{"compound": "Cu2Fe5Cr", "space_group": "No. 139", "method": "r2SCAN meta-GGA", "remark": "doubtful", "magnetic moment [μ_B/atom]": 1.31}